CoTi3Cu4 [P4mm] by DFT (LDA) (remark: doubtful: it includes the strain energy of another functional's geometry) -> formation energy from the elements -0.06 eV per atom
CdCu₂PbS₃Te [Cm] by PET-OMat-S (machine-learned potential) -> formation energy from the elements -0.27 eV per atom
AsITe [C2] by MS1 (remark: doubtful: it includes the strain energy of another functional's geometry) -> formation energy from the elements -0.06 eV per atom
Cl₂IKLi₂ [I-42m] by DFT-HSE06 -> formation energy from the elements -1.80 eV per atom
Ge₅Sn₃ [P-43m] by DFT-PBEsol -> formation energy from the elements 0.04 eV per atom
AgFGeSe [P4/nmm] by DFT-HSE06 (remark: doubtful: it includes the strain energy of another functional's geometry) -> formation energy from the elements -0.70 eV per atom
AgAl₂Cu₂Ir₃ [Pmmm] by DFT-HSE06 -> formation energy from the elements -0.37 eV per atom
Bi₂Cs₂Pt [Cmcm] by revTPSS -> formation energy from the elements -0.34 eV per atom